Q: What does AM05 give for Rb6OBr4 (space group R-3c) (remark: doubtful: it includes the strain energy of another functional's geometry)?
A: The formation energy from the elements is -1.76 eV per atom.

Q: What does Vashishta (force field) give for alpha-quartz SiO2 (space group P3121) (biaxial ε∥ = -2%, (0001) plane)?
A: The elastic strain energy is 2.432 meV atom⁻¹ and the avg. in-plane stress (+ = tension) is -1.589 GPa.

Q: What does GW (G₀W₀@PBE) give for HfSnO4 (space group Cmmm) (ε = +2.4% along [001], all other strain components zero)?
A: The theoretical minimum vertical band gap is 3.687 eV.

Task: estimate the r²SCAN result for CdHgZnS3 (space group P3m1) (biaxial ε∥ = +2%, (0001) plane) (remark: without LO-TO splitting).
Answer: highest optical phonon frequency at Γ 319 cm^-1